We ran DFT-r2SCAN on Tl4O(CO3) [P-1] and found that its formation energy from the elements is -0.98 eV per atom.

When Cu2NiS2 [P-421m] is calculated with DFT-r2SCAN, the formation energy from the elements is -0.31 eV per atom.

We ran r²SCAN+rVV10 on trigonal O3 Sn1 W1 [No. 147] (treated as non-magnetic) and found that its formation energy from the elements is -1.74 eV per atom.

When orthorhombic B4 Mn1 Nb2 Si1 V5 [No. 44] is calculated with DFT-r2SCAN, the formation energy from the elements is -0.55 eV per atom.

When rhombohedral As1 Ga1 S1 Zn1 [No. 160] is calculated with DFT-HSE06, the formation energy from the elements is -0.67 eV per atom.

When rhombohedral Al1 Co1 O3 [No. 148] is calculated with DFT-r2SCAN, the formation energy from the elements is -2.27 eV per atom.

We ran DFT-r2SCAN on triclinic N1 O4 Ta3 [No. 2] and found that its formation energy from the elements is -2.44 eV per atom.

We ran DFT-r2SCAN on Al2ZrO5 [Pbam] and found that its formation energy from the elements is -3.33 eV per atom.

We ran revTPSS on cubic Ca1 Cu4 Mg1 [No. 216] and found that its formation energy from the elements is -0.08 eV per atom.

When monoclinic Co1 Hf2 P4 Sr1 [No. 12] is calculated with DFT-r2SCAN, the formation energy from the elements is -1.05 eV per atom.

When tetragonal Al3 Fe1 Ru4 [No. 123] is calculated with DFT-r2SCAN, the formation energy from the elements is -0.54 eV per atom.

We ran DFT-r2SCAN on orthorhombic Co5 Pd8 S14 [No. 21] and found that its formation energy from the elements is -0.42 eV per atom.